DFT results

Hf2PtS6 in P-3m1, #164 | r2SCAN+D3(BJ) | unit-cell edge length a 3.597 angstrom | lattice parameter c 16.96 angstrom
BaAl2S2Se2 in Cccm, #66 | hybrid DFT (HSE06) | calculated largest gap near E_F 4.315 eV | calculated E_gap (HOMO-LUMO) 4.315 eV
La3GaO in R-3m, #166, S_O center, sublattice concentration 1/7 | MS0 | density of states N(E) averaged over approximately E_F ± 0.4 eV 0.665 states/eV per atom
Tl2CrF6 in P-3m1 | DFT (PBEsol) | lowest optical phonon frequency at Γ (imaginary shown as negative) 34.89 cm⁻¹
Au2Cu13 in P-1 | DFT (LDA) | density of states N(E) averaged over approximately E_F ± 0.4 eV 0.284 states/eV per atom
La2YGa6 in R-3m, #166 | DFT (PBEsol) | density of states N(E) averaged over approximately E_F ± 0.4 eV 0.533 states/eV per atom | Voigt–Reuss–Hill shear modulus 56.14 GPa | Hill-averaged Young's modulus 135.3 GPa | ω_max(Γ) of the simulation cell 261.4 cm⁻¹ | enthalpy of mixing ΔH_mix from the P6/mmm end members LaGa2 and YGa2 8.737 meV/atom | isotropic Poisson ratio (VRH) 0.205
HfAuAl in P-6m2, #187 | DFT (r2SCAN) | cell volume per atom 17.9 Å^3/atom
BaPtBi in P-6m2, #187, K_Ba center, sublattice concentration 1/8 | DFT (PBEsol) | density of states N(E) averaged over approximately E_F ± 0.4 eV 0.615 states/eV per atom
Nb6Mo5Co in Immm, #71, (001) facet, film thickness 20.2 Å | hybrid DFT (HSE06) | density of states N(E) averaged over approximately E_F ± 0.2 eV 0.569 states/eV per atom
Ti2Nb2Ge7Si in C2, #5 | DFT (LDA) | density of states N(E) averaged over approximately E_F ± 0.4 eV 0.364 states/eV per atom
epsilon-indium monoselenide, isolated sheet, 3 ML | PBEsol+D3(BJ) | reciprocal of the direction-averaged inverse hole effective mass 2.188 m₀
TiRhCoZn in F-43m, #216 | DFT (PBEsol) | density of states N(E) averaged over approximately E_F ± 0.2 eV 0.195 states/eV per atom | ⟨v_F⟩ 3.739 10⁵ m/s | Voigt–Reuss–Hill shear modulus 89.41 GPa | Hill-averaged Young's modulus 234.7 GPa | elastic stiffness coefficient c11 298.8 GPa | elastic stiffness coefficient c12 163.2 GPa
La3RhIn3Sn2 in P-62m, #189, (10-10) facet, film thickness 19.9 Å | hybrid DFT (HSE06) (remark: doubtful: it includes the strain energy of another functional's geometry) | surface energy 0.81 J/m^2
ZnBi2MnO6 in R3, Al substituting for Zn, 1 in 4 | DFT (PBEsol) | substitution energy -3.22 eV
VPd3, thin film exposing the (111) face, about 11 Å thick, with zinc in place of the outermost palladium | hybrid DFT (HSE06) | calculated energy band gap 0.00 eV
Zr3Ta5C8 in Cm, #8, Vac_C^0 center (site 6 of 8), 48-atom cell, chemical potentials of the pure elements | DFT (PBEsol) | ΔE_f 0.62 eV
VTa2NbC4 in R-3m, Cr substituting for Nb, 1 in 4 | r2SCAN+rVV10 (remark: doubtful: the cells may be in different spin or electronic states, so their differences needn't come from the stated change) | substitution energy 1.47 eV
Ba3SiO5 in P-43m, Bi substituting for Si, 1 in 4 | DFT (r2SCAN) | substitution energy 8.19 eV
BiSb3Se6 in P21/m, #11, S_Se center (site 4 of 6), sublattice concentration 1/24 | r2SCAN+D4 (remark: doubtful: it includes the strain energy of another functional's geometry) | substitution energy -0.17 eV
TiMo2Al8 in Cm, #8, Cr_Mo center (next to 12 Al), sublattice concentration 1/10 | DFT (r2SCAN) | unit-cell edge length a 9.224 angstrom | b-axis length 3.706 angstrom | lattice parameter c 9.926 angstrom | mean distance between the dopant and its 12 nearest neighbours 2.754 angstrom | volumetric strain based on volume per atom -0.454 %
CaRhCoP2 in I-4m2, #119, (100) facet, film thickness 7.8 Å | hybrid DFT (HSE06) | calculated energy band gap 0.00 eV
CdPbAsSb in Cm, #8 | vdW-DF3-opt1 | calculated energy band gap 0.00 eV
SrGaAlS4 in P4/nbm, #125, (100) facet, film thickness 11.0 Å | LAK | electron affinity (EA) 3.21 eV
Mn3Fe, thin film exposing the (0001) face, film thickness ca. 12 Å, {0001} surface in the underlying hexagonal setting, Co substitution at the outermost Fe positions | DFT (r2SCAN) | WF 4.97 eV
CuZnBi in F-43m, #216, (110) facet, film thickness 6.6 Å | HISS | calculated energy band gap 0.00 eV
K3Ta2FeO9 in P-3m1, #164 | DFT (r2SCAN) | unit-cell edge length a 5.512 angstrom | lattice parameter c 6.751 angstrom
MoRu4Al3 in I4/mmm, #139, Ir_Ru center, sublattice concentration 1/16 | DFT (LDA) (remark: doubtful: it includes the strain energy of another functional's geometry) | substitution energy -0.62 eV
Sc5Ag4In in P4/mmm, #123 | DFT (PBEsol) | K_0 88 GPa
Zr8CN2 in C2/m, #12, (010) facet, film thickness 3.8 Å | PET-OMAD-S (machine-learned potential) | surface energy 1.76 J/m^2
HfZr2Tl6Ga3 in Fmmm, #69 | PET-MAD-S 1.6 (machine-learned potential) | shear sound speed (polycrystalline) 1.757 km s⁻¹ | θ_D from elastic constants 209.4 K
YPdZn4 in F-43m, Zr substituting for Y, 1 in 4 | OFR2 (remark: doubtful: it includes the strain energy of another functional's geometry) | substitution energy 0.69 eV
KLiCu2Br4 in I222, #23 | DFT (PBEsol) | cell volume per atom 26.8 Å^3/atom